DFT results

F on Te's site in 2H-MoTe2 (P63/mmc) was studied in r2SCAN+rVV10 with HSE06 band edges (remark: such peaks were too low in GaN; this method missed its lab check on levels), where its PL peak position for radiative hole capture by the 0 charge state equals 0.41 eV.